At the r2SCAN+D4 level, CsO₆Se₂ [Fd3̄m] shows a C33 of 259.0 GPa, a C44 of 100.8 GPa, a polycrystalline Poisson's ratio ν (Hill average) of 0.214, a speed of sound (longitudinal, polycrystalline) of 6.934 km s⁻¹, a polycrystalline shear wave velocity of 4.182 km s⁻¹ and a θ_D^el of 585.7 K.

At the PBE0@PBE level, P₄Si₂Sr₃ [C2/c] (same cell size and shape as Sr₃Si₂As₄) shows a calculated E_g of 2.33 eV.

According to PET-OMat-S (machine-learned potential), S₂Se₃TeZn₆ [Cm] has a ΔH_f of -0.69 eV per atom.

According to r2SCAN+D3(BJ), Cu2SeI2 [Pmmm] has a volume of 30.4 Å³ per atom.

Experiment gives Fe2Y (cubic, Fd-3m) an ordered moment of 1.77 μB (for Fe, from net magnetization and neutron Y moment). At the revPBE level, Fe₂Y [P6₃/mmc] shows a DOS near E_F (about ±0.4 eV) of 1.021 states/eV per atom, a spin polarization P close to the Fermi level of -20.70 % and a highest spin magnetic moment among all atomic sites of 1.799 μB.

At the PBEsol level, cobalt monoboride [Cmcm] (+2.4% uniaxial deformation along [100], cell otherwise fixed) (remark: doubtful: it includes the strain energy of another functional's geometry) shows a total energy per atom referenced to zero strain of 16.54 meV per atom.

According to SevenNet-0+D3(BJ) (machine-learned potential), YInGa2O6 [P-3m1] has a B_0 of 165 GPa.

According to vdW-DF-C09, MoS₂Se₂Ta [P3m1] (external pressure of 1.5 GPa) has a DOS near E_F (about ±0.2 eV) of 0.442 states/eV per atom.

According to HSE06, a 2D slab of BiS₃Sb has a calculated min. direct gap of 1.914 eV.

At the PBEsol level, MnCr2O4 [F-43m] shows a ΔH_f of -1.86 eV per atom.

At the LDA level, InO₃Sc [R32] shows a volume of 11.9 Å³ per atom.

At the LDA level, Pb2NBr [R-3m] shows a calculated E_g of 0.00 eV.

At the LDA level, cobalt monogermanide [F4̄3m] shows a DOS near E_F (about ±0.2 eV) of 0.591 states/eV per atom, a Fermi velocity averaged over the Fermi surface of 5.266 10⁵ m/s and an energy relative to the P213 phase of 811.2 meV per atom.

At the PBE+U level, Cu₆Gd₂P₅ [I4/mmm] shows a magnetic moment of 1.09 μB/atom.

According to GFN1-xTB (tight binding), C₅HfSi₄ [Cm] has a Hill-averaged shear modulus G_H of 86.76 GPa, a Young's modulus (Voigt–Reuss–Hill average) of 223.5 GPa, a polycrystalline Poisson's ratio ν (Hill average) of 0.288, a speed of sound (longitudinal, polycrystalline) of 7.805 km s⁻¹ and a polycrystalline shear wave velocity of 4.257 km s⁻¹.

At the PBEsol level, rock salt scandium(III) nitride (biaxial ε_∥ = -2.25%, (001) plane) shows a total energy per atom referenced to zero strain of 19.03 meV per atom and a mean in-plane stress (negative in compression) of -12.54 GPa.